DFT results

| Compound | Symmetry | lab value | Theory | Remark | Result |
|---|---|---|---|---|---|
| Ca2(AsO4)Cl | Pbcm | density 3.42 g/cm³ (spodiosite type, orthorhombic, directly measured density) | r²SCAN | - | shear modulus of elasticity 40.0 GPa; E 99.4 GPa; Poisson's ratio ν 0.24; density 3.42 g/cm³; incompressibility K 62.8 GPa; elastic anisotropy (universal index) 0.30 |
| RuRh2Pt6 | C2/m | - | r²SCAN | - | stiffness coefficient c46 4.0 GPa |
| Eu2B5O9Br | Pnn2 | - | r²SCAN | - | stiffness coefficient c11 148 GPa; stiffness coefficient c12 23.3 GPa; stiffness coefficient c13 37.5 GPa; stiffness coefficient c22 133 GPa; stiffness coefficient c23 52.9 GPa; stiffness coefficient c33 207 GPa |
| SrCaZnSbP | Cmc21 | - | HSE | - | calculated Eg 0.7 eV |
| Cu3BaGe2 | C2/m | - | r²SCAN | - | number of electrons in occupied 5p states per Ba atom 6.0; EF-referenced center of mass of the occupied Ba 5p partial DOS -13.53 eV; number of electrons in occupied 3d states per Cu atom 9.7; EF-referenced center of mass of the occupied Cu 3d partial DOS -3.21 eV; number of electrons in occupied 4s states per Ge atom 1.6; EF-referenced center of mass of the occupied Ge 4s partial DOS -8.53 eV |
| C14H6Cl2CuN2O8 | P-1 | - | r2SCAN+rVV10 | - | stiffness coefficient c24 1.5 GPa; stiffness coefficient c25 3.0 GPa; stiffness coefficient c26 -1.5 GPa; stiffness coefficient c34 1.5 GPa; stiffness coefficient c35 1.7 GPa; stiffness coefficient c36 4.0 GPa |
| MnRb2Se2 | Ibam | - | HSE | - | calculated Eg 3.1 eV |
| PdCuNa2Br6 | P21/c | - | r2SCAN+U+rVV10 | - | shortest Cu–Br bond length 2.46 Å; shortest Pd–Br bond length 2.52 Å; shortest Na–Br bond length 2.94 Å |
| Fe4HfB | P6/mmm | - | r²SCAN | - | V/N 12 Å3/atom |
| ZrPa2Li3Se6 | C2/m | - | r²SCAN | - | magnetic moment 0.0 μB per atom |
| Ca2PtIrN2 | Pmmm | - | r²SCAN | - | stiffness coefficient c44 36.4 GPa; stiffness coefficient c55 29.8 GPa; stiffness coefficient c66 26.5 GPa |
| In4Pt2Pd | R-3m | - | r²SCAN | metallic, and in good metals electrons carry most of the heat | bulk-to-shear modulus ratio 5.80; speed of longitudinal sound waves 3.45 km s⁻¹; shear sound velocity 1.29 km s⁻¹; average acoustic velocity 1.47 km s⁻¹; Debye temperature θD 158 K; minimum lattice thermal conductivity κ_min 0.44 W/(m·K) |
| Mg17Zn11Si | Cm | - | r²SCAN | - | 3d-projected local density of states at the Fermi level per eV per zinc atom 0.007; 3p-projected local density of states at the Fermi level per eV per silicon atom 0.35 |
| Sr2NiRhIn4 | Amm2 | - | r²SCAN | - | ε2^inter(3 eV) 12; ε2^inter(5 eV) 5.4 |
| Mn4MgO4F6 | P1 | - | r2SCAN+U | - | conduction-band density-of-states effective mass 8.0 m0; 300 K effective density of conduction-band states NC 5.7e+20 cm^-3; energy distance to the next-lowest conduction band with the same spin orientation 0.65 eV; exchange splitting between the conduction band minima of the two spin channels 0.02 eV; effective mass (holes) 15 m0; hole DOS effective mass 14 m0 |
| C40H24N6O8Zn2 | P-1 | - | r2SCAN+rVV10 | - | hole DOS effective mass 4.5 m0; Nv at room temperature 2.4e+20 cm^-3; energy separation between the two highest valence bands 0.09 eV |
| MnNa3K3Br8 | R-3m | - | r2SCAN+U+rVV10 | - | number of electrons in occupied 3p states per K atom 6.0; occupied K 3p band center relative to the valence band maximum -12.21 eV; number of electrons in occupied 3d states per Mn atom 5.2; occupied Mn 3d band center relative to the valence band maximum -2.99 eV; number of electrons in occupied 4p states per Br atom 5.7; occupied Br 4p band center relative to the valence band maximum -1.45 eV |
| BaAu4As2 | C2/m | - | r2SCAN+rVV10 | - | bare conduction-electron plasma energy Ep 2.61 eV; smallest principal value of unscreened ħω_p 1.41 eV; lowest volume plasmon energy Ep 11.56 eV; solar absorptance αs (opaque) 51 %; daylight transmission at 10 nm thickness 27 %; width of the photon-energy range with hyperbolic dispersion 0.00 eV |
| PtNbSe4 | Cm | - | r2SCAN+rVV10 | - | number of electrons in occupied 5d states per Pt atom 8.5; EF-referenced center of mass of the occupied Pt 5d partial DOS -4.83 eV; number of electrons in occupied 4d states per Nb atom 4.0; number of electrons in occupied 4p states per Se atom 4.3; EF-referenced center of mass of the occupied Se 4p partial DOS -3.83 eV |
| TaCoIr | C2/m | - | r²SCAN | - | local magnetic moment on Ta -0.06 μB |
| GaGe4V20S40 | I-4 | - | r2SCAN shifted to the HSE06 gap | - | calculated onset–gap separation (E_onset − E_gap) 0.23 eV; E_onset (direct absorption, α = 10/μm) 1.22 eV; direct-transition absorption coefficient α(589 nm) 15 per μm; photovoltaic efficiency limit of a 0.5 μm film from direct optical transitions 23.6 % |
| Pt4Pd4Ni | I4/mmm | - | HSE | - | calculated Eg 0.0 eV |
| columbite-type nickel metavanadate | Pbcn | - | r2SCAN+U | - | bulk-to-shear modulus ratio 2.25; speed of longitudinal sound waves 7.47 km s⁻¹; shear sound velocity 3.95 km s⁻¹; average acoustic velocity 4.42 km s⁻¹; Debye temperature θD 613 K; minimum lattice thermal conductivity κ_min 1.9 W/(m·K) |
| ScFeTeO6 | P42nm | - | HSE | - | calculated Eg 3.3 eV |